Calculations on ordered PtS0.75Se0.75Te0.5 (space group Pm) with TPSS (remark: doubtful: it includes the strain energy of another functional's geometry) yield a formation energy per atom of -0.3 eV atom⁻¹.
Calculations on Y2NAs (space group P3m1) with DFT (PBEsol) yield a formation energy per atom of -1.1 eV atom⁻¹.
Calculations on Li2Mg2CS (space group P4mm) with WC yield a formation energy per atom of -0.3 eV atom⁻¹.
Calculations on ordered PdGe0.5Si0.5 (space group Pmm2) with DFT (PBEsol) (remark: doubtful: it includes the strain energy of another functional's geometry) yield a formation energy per atom of -0.4 eV atom⁻¹.
With DFT (PBE), we obtain for AgCuIn (space group P3m1) a formation energy per atom of 0.1 eV atom⁻¹.
Calculations on a two-dimensional structure of HgGeSe2 with DFT-LDA (remark: doubtful: it includes the strain energy of another functional's geometry) yield a formation energy per atom of 0.0 eV atom⁻¹.
With revTPSS, we obtain for ordered Ge0.125Si0.875 (space group Pm) (remark: doubtful: it includes the strain energy of another functional's geometry) a formation energy per atom of 0.0 eV atom⁻¹.
With DFT (PBE), we obtain for WTiRu2O8 (space group P2/m) a formation energy per atom of -1.7 eV atom⁻¹.
Calculations on GeBi2Se2Te2 (space group Imm2) with rev-vdW-DF2 yield a formation energy per atom of -0.1 eV atom⁻¹.
Calculations on a two-dimensional structure of SrHfS6 with DFT (PBEsol) yield a formation energy per atom of -0.9 eV atom⁻¹.
With PBE+D4, we obtain for BAl2Sb2As (space group P3m1) a formation energy per atom of 0.3 eV atom⁻¹.
With PBE+D3(BJ), we obtain for InVS2Se2 (space group P3m1) a formation energy per atom of -0.4 eV atom⁻¹.